Q: What does r2SCAN+SOC give for the (0001) surface of Ta5Mo2 in R-3m (13.0 Å film)?
A: The electronic DOS in a window of about ±0.2 eV centered on the Fermi energy is 1.150 states/eV per atom.

Q: What does r2SCAN give for a (010)-oriented monoclinic C₄HfW₃ surface in C2/m, No. 12 (6.2 Å thick film)?
A: The electronic DOS in a window of about ±0.2 eV centered on the Fermi energy is 0.458 states/eV per atom.

Q: What does HSE06 give for a (110)-oriented tetragonal Al₅CoIr₄ surface in P4/mmm, No. 123 (8.4 Å thick film)?
A: The electronic DOS in a window of about ±0.2 eV centered on the Fermi energy is 0.289 states/eV per atom and the spin polarization P close to the Fermi level is 2.43 %.

Task: estimate the HSEsol result for a (110)-oriented orthorhombic AlCe₂Ru₂ surface in Cmce, No. 64 (10.1 Å thick film) (remark: doubtful: the cells may differ in a second way, such as a distortion that only some of them made, so their differences needn't come from the stated change).
Answer: electronic DOS in a window of about ±0.2 eV centered on the Fermi energy 0.635 states/eV per atom

Task: estimate the vdW-DF3-opt1 result for orthorhombic Ga₂NiSc in Cmcm, No. 63.
Answer: electronic DOS in a window of about ±0.2 eV centered on the Fermi energy 0.400 states/eV per atom

Q: What does PBEsol give for a (100)-oriented tetragonal CoNdSb₂ surface in P4/nmm, No. 129 (4.3 Å thick film)?
A: The electronic DOS in a window of about ±0.2 eV centered on the Fermi energy is 1.698 states/eV per atom and the largest atomic spin magnetic moment is 3.046 Bohr magnetons.

Task: estimate the PBEsol result for the (001) surface of VPt5Ni6 in Immm (16.9 Å film).
Answer: electronic DOS in a window of about ±0.2 eV centered on the Fermi energy 1.516 states/eV per atom

Task: estimate the r2SCAN result for the (001) surface of Nb2B3 in Cmcm (7.8 Å film).
Answer: electronic DOS in a window of about ±0.2 eV centered on the Fermi energy 0.264 states/eV per atom

Task: estimate the mBEEF result for Zr2TiN2 in C2/m.
Answer: electronic DOS in a window of about ±0.2 eV centered on the Fermi energy 0.389 states/eV per atom

Task: estimate the r2SCAN result for a (100)-oriented tetragonal GeRu₂Ta surface in I4/mmm, No. 139 (4.1 Å thick film).
Answer: electronic DOS in a window of about ±0.2 eV centered on the Fermi energy 0.805 states/eV per atom

Task: estimate the HSE06 result for a (110)-oriented tetragonal CaRuY₂ surface in P4/mmm, No. 123 (4.8 Å thick film).
Answer: electronic DOS in a window of about ±0.2 eV centered on the Fermi energy 0.872 states/eV per atom

Q: What does r2SCAN+SOC give for a (100)-oriented tetragonal CuGa₂LaZn surface in I-4m2, No. 119 (8.5 Å thick film)?
A: The electronic DOS in a window of about ±0.2 eV centered on the Fermi energy is 0.603 states/eV per atom.